{"formula": "polar o-phase (Pca21) HfO2 (111) film with 5 layers of metal ions and vacuum on both sides", "case": "polar axis c, at +1.5% biaxial strain, with 1 × (OH⁻ added on the positive face and H⁺ added on the negative face) per 46 Å² cell", "xc": "r²SCAN+rVV10", "remark": "not checked against measurements", "bulk stress σ_xx at the same strain (x along the 7.21 Å in-plane cell edge, tension positive) [GPa]": 5.54, "tension-positive in-plane stress of the strain-matched bulk at right angles to the 7.21 Å cell edge [GPa]": 5.96, "σ_12 magnitude for bulk material strained to match the film (axis 1 along the 7.21 Å cell edge, axis 2 in-plane) [GPa]": 0.56, "diagonal component of the surface stress tensor along the 7.21 Å cell edge (tension positive) [N/m]": 3.48, "surface stress f_⊥ (perpendicular to the 7.21 Å cell edge, positive for tension) [N/m]": 2.77, "absolute shear surface stress along the 7.21 Å lattice vector [N/m]": 0.66}